Computed values

| Crystal | Case | Theory | Remark | Base-10 logarithm of the defect diffusion coefficient (cm²/s) across [010] at 300 °C |
|---|---|---|---|---|
| Si vacancy on the Si-terminated (101) surface of C11b MoSi2 | ideal cut, lowest-energy termination | RPBE + transition-state theory with r2SCAN vibrations | the same calculation in r2SCAN missed its lab check on pure metals' adatoms; this ideal face wouldn't be stable in equilibrium | -12.8 |